Simulation summary

Compound & Space group & System & Method & ¹⁴N Fermi contact hyperfine constant [MHz] & Dipolar hyperfine coupling T of ¹⁴N (A∥ = A_iso + 2T) [MHz] & CQ(¹⁴N) [MHz] & Quadrupole asymmetry parameter & N↑ − N↓ in the atom's Voronoi cell [electrons] & Ns↑ − Ns↓ in the atom's PAW sphere [electrons] \\
\hline
beta-Si3N4 & P6_3/m & Si-site Tc, charge 0, spin 1/2, about Cs symmetry, nucleus: N with 2 Si at 1.70 to 1.71 Å and 1 Tc at 1.90 Å, 1.9 Å from the atom with the most spin, mean of 2 alike & DFT-HSE06 & 0.57 & 5.15 & -1.51 & 0.19 & 0.091 & 0.001 \\